When electrons in the conduction band of zinc(II) sulfide (ZnS) (#156) is calculated with r²SCAN+SOC, the maximum power factor divided by relaxation time at room temperature is 1.6 ×10¹⁰ W/(m K² s), the maximum power factor divided by relaxation time at 600 K is 4.7 ×10¹⁰ W/(m K² s) and the maximum power factor divided by relaxation time at 900 K is 8.2 ×10¹⁰ W/(m K² s).